| crystal | space group | case | method | remark | substitution energy E_sub [eV] |
|---|---|---|---|---|---|
| Si5CGe4 | R3m | V substituting for Si (site 2 of 5), 1 in 15 | GGA-PBEsol | - | 2.6 |
| In2AlSb3 | I-4m2, No. 119 | Pb_Al center, on 1 of 5 sublattice sites | GGA-PBEsol | - | 0.9 |
| InAl4Sb5 | Cm, No. 8 | S_Sb center (site 2 of 5), on 1 of 15 sublattice sites | GGA-PBEsol | doubtful | -0.1 |
| wurtzite-stannite copper cadmium germanium sulfide | - | Cl_S center (site 2 of 3), on 1 of 16 sublattice sites | GGA-PBE | - | 0.5 |
| In3GaN4 | P-43m, No. 215 | Zn_In center, on 1 of 12 sublattice sites | GGA-PBEsol | doubtful | 1.2 |
| CoNiSi4 | P4/mmm | Al substituting for Si, under -1% of biaxial strain in the (001) plane, 1 in 16 | GGA-PBEsol | - | 0.0 |
| GeSi5N8 | R-3m, No. 166 | S_N center (next to 4 Si), on 1 of 16 sublattice sites | GGA-PBE | doubtful: it includes the strain energy of another functional's geometry | 4.0 |
| GeSi2N4 | Pm | O substituting for N (site 3 of 8), 1 in 16 | SevenNet-0+D3(BJ) (machine-learned potential) | - | -1.3 |
| NiAl2 | I4/mmm, No. 139 | Ge_Al center, on 1 of 18 sublattice sites | TPSS | doubtful: it includes the strain energy of another functional's geometry | 0.7 |
| Ga3AlN3P | P3m1, No. 156 | In_Ga center (site 3 of 3), on 1 of 12 sublattice sites | PET-MAD-S 1.6 (machine-learned potential) | - | 0.7 |
| Li2RhGa | F-43m | Ir substituting for Rh, 1 in 8 | GGA-PBE | doubtful: it includes the strain energy of another functional's geometry | 0.2 |
| 2H-tungsten(IV) sulfide | P6_3/mmc, No. 194 | vanadium substituting for W, 1-in-8 doping, with +4.5% equibiaxial strain parallel to (0001) | GGA-PBE | doubtful: it includes the strain energy of another functional's geometry | -0.3 |
| GeSb2Se2Te2 | R3m, No. 160 | Bi_Te center (next to 3 Sb), on 1 of 8 sublattice sites | rev-vdW-DF2 | - | 0.3 |
| TaMoSe4 | P-6m2, No. 187 | In_Mo center, on 1 of 4 sublattice sites | rev-vdW-DF2 | - | 3.9 |
| monoclinic zirconium(IV) oxide | P2_1/c, No. 14 | Hf_Zr center, on 1 of 8 sublattice sites | SevenNet-l3i5 (machine-learned potential) | - | -0.6 |
| WSBr | F-43m | Re substituting for W, 1 in 8 | MACE-MPA-0 (machine-learned potential) | - | 0.4 |
| TaNbRu2 | P4/mmm, No. 123 | Zr_Ta center, on 1 of 8 sublattice sites | GGA-PBEsol | - | -0.3 |
| Ga2AsSb | P3m1, No. 156 | Ge_Sb center, on 1 of 9 sublattice sites | GGA-PBEsol | - | 0.4 |
| SrBe3O4 | P-62c | Ba substituting for Sr, 1 in 6 | PET-OMat-S+D3(BJ) (machine-learned potential) | - | 0.4 |
| MgZnSe2 | R3m, No. 160 | Ag_Zn center, on 1 of 7 sublattice sites | r²SCAN | - | 2.3 |
| C11b NbSi2 | I4/mmm | Mo substituting for Nb, 1 in 9 | GGA-PBEsol | - | -0.2 |
| TiNbGe4 | C2, No. 5 | Hf_Ti center, on 1 of 5 sublattice sites | r²SCAN | doubtful: it includes the strain energy of another functional's geometry | -0.1 |
| CaIn2 | P6_3/mmc, No. 194 | Sc_Ca center, on 1 of 12 sublattice sites | PET-OMAD-S (machine-learned potential) | - | 0.6 |
| tetragonal thallium indium selenide | - | Zn_In center, on 1 of 8 sublattice sites | WC | doubtful: it includes the strain energy of another functional's geometry | 0.5 |
| Ge3Si3N8 | C2, No. 5 | C_N center (site 2 of 4), on 1 of 16 sublattice sites | GGA-PBEsol | - | 3.0 |
| Ge2BiSbTe5 | R3m, No. 160 | Sc_Bi center, on 1 of 4 sublattice sites | optB88-vdW | doubtful: it includes the strain energy of another functional's geometry | -2.4 |
| As3SbSe3Te3 | P1 | Hf substituting for As (next to 3 Se and 3 Te), 1 in 9 | MACE-MPA-0+D3(BJ) (machine-learned potential) | - | -2.7 |
| SnSi3O8 | C2, No. 5 | In_Si center (site 2 of 2), on 1 of 6 sublattice sites | SevenNet-0+D3(BJ) (machine-learned potential) | - | 6.6 |
| Cd3ZnS2Se2 | Pm, No. 6 | Ga_Cd center (site 3 of 3), on 1 of 12 sublattice sites | WC | doubtful: it includes the strain energy of another functional's geometry | 0.8 |
| cubic strontium titanium trioxide | - | La_Sr center, on 1 of 8 sublattice sites | optB86b-vdW | doubtful: it includes the strain energy of another functional's geometry | -1.1 |
| PtAu | P-6m2, No. 187 | Cu_Au center, on 1 of 18 sublattice sites | GGA-PBEsol | - | -0.4 |
| TlInP2S7 | C2, No. 5 | As_P center, on 1 of 6 sublattice sites | GGA-PBE | - | 1.0 |